Formula & Case & Theory & Length of the new Ga-N bond in the product [Å] & Length of the new C-Ga bond in the product [Å] \\
\hline
clean GaN(10-10), strained by +1.5% in its plane & reaction Ga(CH3)3(g) → Ga(CH3)2* + CH3* (dissociative adsorption; Ga(CH3)2 goes to the N atom and CH3 to the Ga atom) at two bonded surface atoms (bare Ga and bare N), 1.35 nm² cell & r2SCAN+rVV10 & 1.91 & 1.97 \\